Task: estimate the harmonic transition-state theory on optB88-vdW//rev-vdW-DF2 result for Hf(NH2)Br3* + H* -> Hf(NH2)Br2* + HBr* on Hf/N-terminated HfN (100) (remark: the same calculation in rev-vdW-DF2 missed its lab check on barriers; a lower path, on which other bonds change too, may exist; freeing the products takes more than this barrier; a reactant or product has no intact minimum).
Answer: log10 of the forward rate constant in s⁻¹ (200 °C, per site at unit coverages) -21.2, log10 of the forward rate constant in s⁻¹ (300 °C, per site at unit coverages) -15.1 and log10 of the forward rate constant in s⁻¹ (400 °C, per site at unit coverages) -10.9

Q: What does r2SCAN+rVV10//rev-vdW-DF2 give for the reaction IrCp(CO)2* + O* → Ir(cyclo[CCHCHCHCH])(CO)2* + OH* on Ir(111) precovered with 5.0 O per nm² (surface cell area 1.61 nm²) (remark: the same calculation in rev-vdW-DF2 missed its lab check on clean surfaces' barriers; the clean surface's cell may differ in width)?
A: The energy of the transition state less that on the clean surface, both relative to the gas is 0.71 eV.

Q: What does HSE06 ΔSCF on r2SCAN+rVV10 geometries give for a Cl atom (bonded to 2 Ga of the surface) of reacted BCl3 (split into BCl2 (on Ga and O) and Cl (on Ga)) on β-Ga2O3 (010) surface without adsorbates (areal coverage of 0.73 per square nanometer) (remark: not checked against measurements; the surface is metastable, as it has a lower form; other products may be lower)?
A: The core-level Cl 2p3/2 binding-energy shift (relative to Cl bonded to B in gaseous BCl3) is -1.69 eV.

Task: estimate the TASK result for an oxygen vacancy close to the interface between amorphous Al2O3 and (-201) β-Ga2O3 (within non-crystalline Al2O3, 0.7 Å from interface no. 2) (remark: one site in one model; a metastable level in HSE06; a lower structure may be missing; the same calculation in HSE06 missed its lab check).
Answer: transition level above valence band of β-Ga2O3 (+2/+1) 3.29 eV

Q: What does LC-ωPBE-D3(BJ)/SMD//B3LYP-D4 with no outer waters give for the aqueous conversion of [La(HSO4)(H2O)7]²⁺ (square antiprismatic, singlet, ligand bound by 1 sulfuryl O, protonated at sulfuryl O) to [La(HSO4)(H2O)8]²⁺ (capped square antiprismatic, singlet, ligand bound by 1 sulfuryl OH, protonated at coordinated sulfuryl O) (balanced by liquid water; ligand, in any protonation state: sulfate) (remark: not checked against measurements)?
A: The standard Gibbs energy change at 25 °C is 24.9 kJ/mol.

Task: estimate the HSE06 result for a nearest-neighbor Ge_{C}–O_{C} pair in diamond (C) (charge -1, spin 1/2, about C1 symmetry, nucleus: O with 1 C at 1.31 Å and 1 Ge at 1.71 Å, part of the defect, 1.88 Å from the atom with the most spin).
Answer: isotropic ¹⁷O hyperfine coupling a -215 MHz, axial ¹⁷O hyperfine coupling b (A∥ = a + 2b) -12.1 MHz, net spin on the atom (in its Voronoi cell) 0.097 electrons, net s spin on the atom (in its PAW sphere) 0.023 electrons and net p spin on the atom (in its PAW sphere) 0.056 electrons

Q: What does RPBE give for PtAl2 (space group Fm-3m, No. 225) (CaF2-type, (100) biaxial tension, equal in-plane strains, zero out-of-plane normal stress)?
A: The mean in-plane true stress (at 0.8% biaxial strain) is 1.09 GPa, the mean in-plane true stress (at 2% biaxial strain) is 2.76 GPa, the mean in-plane true stress (at 4% biaxial strain) is 5.76 GPa, the mean in-plane true stress (at 6% biaxial strain) is 8.72 GPa, the mean in-plane true stress (at 8% biaxial strain) is 11.3 GPa and the mean in-plane true stress (at 10% biaxial strain) is 13.6 GPa.

Q: What does PBEsol on HSE06 geometries give for Si on Hf's site next to Zr on Hf's site in HfO2 (space group Pca21) (charge +1, spin 1/2, about C1 symmetry, nucleus: Zr with 7 O at 2.00 to 2.71 Å, part of the defect, 2.71 Å from the atom with the most spin) (remark: the isotropic part is numerically unsure by about 3 MHz; the electron may be partly the host's own; the isotropic part lacks core polarization)?
A: The isotropic ⁹¹Zr hyperfine coupling a is 2.41 MHz.